DFT (LDA) gives Nb2LiNaO6 [C2/c] (remark: doubtful: it includes the strain energy of another functional's geometry) an energy of mixing from LiNbO3 and NaNbO3 in the C2/c structure of -9.240 meV/atom.